Computed values

With ωB97X-D3(BJ), we obtain for gaseous GaMe2(CH2Ph)⁺ (doublet, cation of: (benzyl)dimethylgallium) a shortest distance from the central gallium atom to a ligand carbon atom of 1.932 Å, a maximum centre-to-ligand Ga–C distance of 2.257 Å, a smallest C–Ga–C bond angle of 107 deg and a θ<sub>max</sub>(C–Ga–C) of 145 deg. With PBEsol (partly with r²SCAN force constants) + T-matrix, we obtain for Be<sub>C</sub> in 4H-SiC (4H polytype, quasi-cubic (k) C site, charge +4, Be relaxed off the site, like an interstitial beside a vacancy) (remark: not checked against measurements; the defect's scattering is probably a little low; a weak resonance can come from the cell's size; from a small supercell, whose images affect the defect strongly) a resonance frequency for phonon scattering of 4.3 THz. Calculations on the gas-phase ion-pair formation e⁻ + PtMe → Pt⁻ + CH3⁺ + e⁻ with ωB97M-V//ωB97X-D3(BJ) (remark: not checked against measurements) yield a thermodynamic energy threshold E<sub>thr</sub> at 0 K of 10.94 eV. With ωB97M-V//PBE0-D3(BJ), we obtain for the gas-phase reaction WCp2H2 + NH3 → WCp2H(NH2) + H2 (remark: not checked against measurements) an enthalpy change of the reaction at 298 K of 65.7 kJ mol⁻¹, a reaction Gibbs free energy at 298 K and 1 bar of 74 kJ mol⁻¹, a reaction Gibbs free energy at 500 K and 1 bar of 78 kJ mol⁻¹ and a reaction Gibbs free energy at 700 K and 1 bar of 80 kJ mol⁻¹. With rev-vdW-DF2, we obtain for AlH<sub>2</sub>(a) → AlH(a) + H(a) on Al<sub>3</sub>Sc(111)-Al/Sc a r(Al···H) of the scissile bond in the transition structure of 2.32 Å, a ν‡ (magnitude of the imaginary frequency, fixed slab) of 480 1/cm and a ΔZPE‡ (forward) of -0.06 eV. With r²SCAN+rVV10 with PBEsol's Born charges and ε∞, we obtain for TiO<sub>2</sub>:Ca (rutile, 2 Ca_Ti + 2 V_O in 8 f.u.) (lowest arrangement found, stress-free, space group Ima2, the ideal rutile cell's axes a ≤ b, single domain at 0 K and fixed strain) (remark: this method missed its lab check; the rutile cell is probably only metastable; the rutile cell is partly reconstructed; undoped rutile TiO2 comes out much too soft) a smallest principal value of the zero-frequency dielectric tensor of 10.6, a middle principal value of the diagonalised static permittivity tensor of 29.1 and a static dielectric constant κ along the highest-permittivity principal axis of 30.5. Calculations on an O atom (bonded to 4 Zn; 2.89 Å from the defect) at an O vacancy (charge 0; the missing O was bonded to 1 Ga and 2 Zn; nearest metals Zn at 1.6 Å, Ga at 1.7 Å, Zn at 1.8 Å, Zn at 2.7 Å and Zn at 3.3 Å) in glassy InGaZnO<sub>4</sub> with LAK on r²SCAN geometries (remark: such values missed their lab check; a learned potential made the glass) yield an oxygen-17 quadrupolar coupling C_Q of -1.43 MHz. Calculations on the initial uptake of HfCl4 after the inhibitor p-toluidine (100 Pa; a full layer wherever it stays) on bare W(110) against amorphous Si<sub>3</sub>N<sub>4</sub> having 4.3 NH<sub>2</sub> and 4.3 NH sites per nm² (precursor at 10 Pa) with transition-state theory on r²SCAN+rVV10 (no better than guessing on published processes) (remark: this method missed its lab check on sticking probabilities; first steps on ideal surfaces, not a film's selectivity; one patch of a glass that a learned potential made; the limits are for a further step that takes 1 s or no time; the slab has a lower form; this approach missed its lab check on selectivity; uptake on Si3N4 may be too high) yield a lower bound on log10 of the ratio of uptake rates, W(110) to Si<sub>3</sub>N<sub>4</sub>, at 150 °C of -9.4, a lower bound on log10 of the ratio of uptake rates, W(110) to Si<sub>3</sub>N<sub>4</sub>, at 250 °C of -10.3, a lower bound on log10 of the ratio of uptake rates, W(110) to Si<sub>3</sub>N<sub>4</sub>, at 350 °C of -9.5, an upper limit of log10 of the uptake rate on W(110) over that on Si<sub>3</sub>N<sub>4</sub> at 150 °C of 0.0, an upper limit of log10 of the uptake rate on W(110) over that on Si<sub>3</sub>N<sub>4</sub> at 250 °C of -3.9 and an upper limit of log10 of the uptake rate on W(110) over that on Si<sub>3</sub>N<sub>4</sub> at 350 °C of -4.1. Calculations on gaseous CF3CCCF2CF2 with ωB97M-V//ωB97X-D3(BJ) (remark: not checked against measurements) yield an electron affinity (adiabatic, anion rearranged) of 2.86 eV. Calculations on Cl<sub>N</sub> in BN in F-43m with r²SCAN with HSE06 band edges (remark: a charge may not be stable; the host's gap may be too narrow) yield a (0/−) level relative to the valence band maximum of 5.62 eV, a (0/−) level's depth below the conduction band minimum of 0.17 eV, a (−/2−) level relative to the valence band maximum of 5.78 eV and a (−/2−) level's depth below the conduction band minimum of 0.01 eV. Calculations on solid Zr(C5Me5)(C7H15N2)(Me)2 (C7H15N2 has SMILES CCN=C[N-]C(C)(C)C) (molecular crystal, space group P21/c, 4 formula units per primitive cell, an ordered model of a disordered crystal) with PBE0-D4//rev-vdW-DF2 (remark: the same calculation in rev-vdW-DF2 missed its lab check on differences between like compounds) yield a static energy of sublimation ΔE<sub>sub</sub>, phonons and molecular vibrations excluded of 104.2 kJ mol⁻¹, a ΔH<sub>sub</sub>(298 K) estimated as ΔE<sub>static</sub> − 2RT of 99.3 kJ mol⁻¹ and a D4 vdW part of the vibrationless sublimation energy of 123.0 kJ mol⁻¹. Calculations on the reaction Al-N + H2 → Al-H + H-N of one molecule with one Al-N bond in AlN with an amorphous structure (at one 2.04 Å bond picked for a low transition state, with the attacked Al bonded to 4 N, and the leaving N to 4 Al at angles of 87°, 114° and 116° to the bond) with r²SCAN+rVV10 (remark: barely checked against measurements; a learned potential made the glass; probably about 0.2 eV too low, to judge by coupled cluster on molecules; the search is unsure in glasses with a metal) yield an E(TS) − E(free molecule) − E(empty glass) of 0.75 eV and an activation energy relative to the molecule's lowest-energy state next to the bond of 0.32 eV. With rev-vdW-DF2, we obtain for CH<sub>2</sub>C(C)CCCH adsorbed on the Ru(10-15) surface a Bader charge on the adsorbate (net) of -1.33 e, a ΔΦ<sub>ads</sub> at an area of 1.35 nm² per adsorbate of -0.24 eV and a maximum harmonic vibrational wavenumber of the adsorbate of 3026 1/cm. With RPBE//r²SCAN+rVV10, we obtain for the reaction RuCp2 → Ru(C5H5)* + C5H5* (dissociative adsorption) on bare Cu(111) (0.88 nm² cell) (remark: r2SCAN+rVV10 missed its lab check on barriers; a higher saddle may lie on the way; the saddle covers only a later part of the step; the saddle covers only part of the step) a transition-state energy relative to the adsorbed state of 2.23 eV, a saddle-point energy relative to the separated reactants of 2.68 eV, a barrier for the back reaction out of an intermediate of 0.84 eV and an overall energy barrier (largest rise from any state to a later one) of 2.68 eV. With optB88-vdW//rev-vdW-DF2, we obtain for the elementary step *TiF → *Ti + *F on the Al-terminated (110) surface of Al<sub>3</sub>Ti (remark: this method puts whole depositions too far uphill) a reaction energy E<sub>rxn</sub>, non-interacting separate adsorbates of 0.81 eV. Calculations on gaseous HfO2 (name: hafnium dioxide) with ωB97M-V without VV10//ωB97X-D3(BJ) (remark: not checked against measurements) yield a mean electronic polarisability at zero frequency of 6.36 Å3. Calculations on an N vacancy (charge +1; 3.7 Å into the amorphous Si3N4 from the interface at the Ga face (0001) of GaN; nearest its centre are Si at 1.5 Å, Si at 2.1 Å and N at 2.1 Å) in a stack of polar-oriented GaN with Si<sub>3</sub>N<sub>4</sub> overlayers with PBEsol on HSE06 geometries (remark: atoms' shifts narrowly missed their lab check; one small model of the interface; includes a wider rearrangement of the stack) yield an initial-state shift in the 2p binding energy of one silicon atom caused by the defect centered 1.5 Å away of -0.10 eV, a defect-induced initial-state Si 2p binding-energy shift for one atom 2.1 Å from the defect center (lower-valued of 2 site types at that distance) of -0.22 eV, a defect-induced initial-state Si 2p binding-energy shift for one atom 2.1 Å from the defect center (higher-valued of 2 site types at that distance) of 0.05 eV, a defect-induced initial-state N 1s binding-energy shift for one atom 2.1 Å from the defect center (lower-valued of 2 site types at that distance) of -0.77 eV, a defect-induced initial-state N 1s binding-energy shift for one atom 2.1 Å from the defect center (higher-valued of 2 site types at that distance) of 0.16 eV and an initial-state shift in the 1s binding energy of one nitrogen atom caused by the defect centered 2.3 Å away of 0.66 eV. Calculations on gaseous Ti(SH)3 (name: tris(sulfanyl)titanium) with CCSD(T)//ωB97X-D3(BJ) (remark: not checked against measurements; a large triples correction) yield a vertical ionisation energy (VIE) of 7.95 eV and an adiabatic ionization potential of 7.61 eV. With DD-PBE0, we obtain for one added water molecule (whole or as two hydroxyls) in amorphous In-Zn oxide (In:Zn = 1:1) (at a site beside a void where it rests at charge 0 as two hydroxyls, with O bonded to Zn at 1.99 Å, Zn at 2.12 Å, Zn at 2.47 Å, and O bonded to Zn at 2.02 Å, In at 2.22 Å, Zn at 2.36 Å, Fermi level at the conduction band minimum, against water vapour) (remark: a learned potential made the glass; not checked against measurements, and a related check on crystals missed; without dispersion; one site in one model) an E<sub>f</sub> (q = 0) of -0.60 eV. With HSE06 + one-dimensional multiphonon theory, we obtain for Mn<sub>Si</sub> in beta-Si<sub>3</sub>N<sub>4</sub> in P6<sub>3</sub>/m (net spin 3 μB at charge 0 and 4 μB at charge -1) (remark: from an extrapolated curve; other routes probably dominate; such values missed their lab check badly, and real capture can be far faster) a hole capture cross-section σ<sub>p</sub> at 300 K via direct multiphonon emission, defect charge q = -1 before capture of 8.2e-15 cm², a hole capture cross-section σ<sub>p</sub> at 150 K via direct multiphonon emission, defect charge q = -1 before capture of 1.3e-14 cm², a hole capture cross-section σ<sub>p</sub> at 450 K via direct multiphonon emission, defect charge q = -1 before capture of 7.7e-15 cm², a hole capture coefficient C<sub>p</sub> at 300 K by direct multiphonon capture, initial charge state -1 of 9.5e-08 cm³/s and an apparent activation energy E<sub>σ</sub> for hole capture at charge -1, from the cross-section near 300 K of -0.01 eV. With rev-vdW-DF2, we obtain for SiH<sub>2</sub>N(CH<sub>3</sub>)<sub>2</sub>_ad → SiHN(CH<sub>3</sub>)<sub>2</sub>_ad + H_ad on RhSi(011) (MnP-type, Si-terminated, axes b < a < c) (remark: this method missed its lab check) an activation barrier relative to the adsorbed reactant of 0.48 eV. With binary-encounter-Bethe (BEB) theory on Hartree-Fock orbitals with an ωB97M-V threshold, we obtain for gaseous OsH2 (name: osmium dihydride) (remark: not checked against measurements; Hartree-Fock's electronic state may differ from DFT's) an electron-impact total ionization cross section (TICS) at 70 eV of 7.58 Å², an electron-impact total ionization cross section (TICS) at 100 eV of 7.22 Å², an electron-impact total ionization cross section (TICS) at 200 eV of 5.64 Å², an electron-impact total ionization cross section (TICS) at 500 eV of 3.29 Å² and an electron-impact total ionization cross section (TICS) at 1000 eV of 1.99 Å². With r²SCAN+rVV10//rev-vdW-DF2, we obtain for SiH<sub>3</sub>N(CH<sub>3</sub>)<sub>2</sub> adsorbed on the Si-terminated TiSi(210) surface (b < c < a) (remark: the same calculation in rev-vdW-DF2 missed its lab check) an adsorbate binding energy (negative = attractive) of -1.72 eV and a ΔE<sub>form</sub> (ref. CH<sub>4</sub>(g), NH<sub>3</sub>(g), SiH<sub>4</sub>(g), H<sub>2</sub>(g)) of 0.14 eV. With HISS, we obtain for a stack of Al2O3 on As-terminated GaAs(001) (interface 2, the lower As-terminated (001) face of GaAs against Al2O3) (remark: one small model of the interface; the same calculation in HSE06 missed its lab check) a hole barrier from GaAs into amorphous Al<sub>2</sub>O<sub>3</sub> (VBM of GaAs minus VBM of amorphous Al<sub>2</sub>O<sub>3</sub>) of 4.21 eV and a CBO, CBM of a-Al<sub>2</sub>O<sub>3</sub> minus CBM of GaAs of 0.67 eV. Calculations on an Y_Hf + V_O complex at the (110)-plane 180° domain wall in Pca2₁ orthorhombic Hf<sub>0.5</sub>Zr<sub>0.5</sub>O<sub>2</sub> (with the tetragonal pattern reversed and the polar layers in register, cations ordered in planes that alternate along c, charge +1, defect at (0, 0, 0) and (0.25, -0.25, -0.25) of the non-polar parent's cell, 3-fold O site, one defect per 74 Å² of wall, wall moving with oxygen crossing the cation plane) with r²SCAN on r²SCAN+rVV10 geometries (remark: not checked against measurements; depends on the cell's width) yield an E<sub>b</sub> of the pristine domain wall (same wall area) of 0.262 eV. With PW6B95-D3(BJ)//ωB97X-D3(BJ), we obtain for the gas-phase reaction SiCl3(CH2CH2CH3) + SiH3OH → SiCl2(OSiH3)(CH2CH2CH3) + HCl (second reactant: a molecular model of a lone silanol, in its smallest model; surface modeled: silica) (remark: not checked against measurements; part of the path wasn't followed, so the barrier may be higher) a 298 K activation enthalpy for the singlet channel measured from the separated-reactant asymptote of 57.1 kJ mol⁻¹. With RPBE//r²SCAN+rVV10, we obtain for the reaction Co* + Cl* + Hacac(g) → Co(acac)* + HCl(g) at a top Co atom (originally bonded to 5 Cl) on CoCl<sub>2</sub>(10-14) surface (1.49 nm² cell) (remark: not checked against measurements) an energy change on ligand uptake of 0.84 eV. With r²SCAN-D4/SMD//B3LYP-D4, we obtain for the In-Sb hydrolysis step in acidic wet etching of InSb (modeled by the InCl<sub>2</sub>(H<sub>2</sub>O)-SbH<sub>2</sub> cluster) with aqueous H<sub>3</sub>O⁺ (3 further explicit waters, etchant at 1 mol/L, hydrolysis) (remark: this method missed its lab check; includes the metal's uptake of water; the metal may hold too few waters) a ΔG of the reactant complex vs. separated reactants (25 °C) of 24.5 kJ mol⁻¹, a Gibbs energy of the first transition state relative to the separated reactants (2 H transfers, 25 °C) of 101.3 kJ/mol, a free-energy change at 25 °C from the separated reactants to the intermediate with the bond unbroken and no new group besides water on the metal of 51.0 kJ mol⁻¹ and a ΔG of the product complex vs. separated reactants (25 °C) of 39.9 kJ mol⁻¹. Calculations on gaseous WO2(OMe)2 (name: dimethoxodioxotungsten) with binary-encounter-Bethe (BEB) theory on Hartree-Fock orbitals with an ωB97M-V threshold (remark: not checked against measurements; Hartree-Fock's electronic state may differ from DFT's) yield an electron-impact total ionization cross section (TICS) at 100 eV of 14.2 Å², an electron-impact total ionization cross section (TICS) at 200 eV of 12.1 Å², an electron-impact total ionization cross section (TICS) at 500 eV of 7.54 Å² and an electron-impact total ionization cross section (TICS) at 1000 eV of 4.68 Å². With HSE06 ΔSCF on r²SCAN geometries, we obtain for a Zn atom (neighbours O at 1.84, 1.88 and 1.90 Å; nearest metal Zn at 3.02 Å; 2.11 Å from the defect) at an O vacancy (charge +2; the missing O was bonded to 2 Ga and 1 Zn; nearest metals Zn at 2.1 Å, Ga at 2.7 Å, Ga at 2.9 Å, Ga at 3.3 Å and Ga at 3.3 Å) in amorphous In-Ga-Zn oxide (In:Ga:Zn = 1:2:1) (remark: not checked against measurements; a learned potential made the glass; includes a lasting rearrangement of the glass; without the cell's charged background, about 0.2 eV higher per unit of positive charge) a ΔBE(Zn 2p) relative to the Zn mean in the defect-free film of 0.47 eV. With HSE06 (partly with r²SCAN force constants) + T-matrix and Boltzmann transport, we obtain for Ru<sub>Ge</sub> in Ge (neutral) (remark: the same calculation in r2SCAN missed its lab check; from a small supercell, whose images affect the defect strongly) a defect density required to reduce the lattice thermal conductivity by 10% at 300 K of 2.7e+19 cm^-3 and a defect density required to reduce the lattice thermal conductivity by 50% at 300 K of 6.5e+20 cm^-3. With DFT (PBEsol), we obtain for polar o-HfO<sub>2</sub> with 6.25% of the cations replaced by Ce ((111) film at +1% biaxial strain, one quasi-random Hf30Ce2O64 cell, uniform polarization reversal with the polar and spacer layers swapping roles) (remark: the same calculation in r2SCAN+rVV10 missed its lab check; another path to the same state is lower; real films switch at far lower fields) an intrinsic E<sub>c</sub> from the steepest slope of the path (forward) of 14.6 MV/cm and a backward intrinsic coercive field (maximum-slope estimate from the switching path) of 14.6 MV/cm.